Computed values

V4S9Br4 (P4/nmm) by r2SCAN+rVV10 => 1D u_rms(V) at 0 K 0.044 angstrom, 1D u_rms(S) at 0 K 0.056 angstrom, 1D u_rms(Br) at 0 K 0.048 angstrom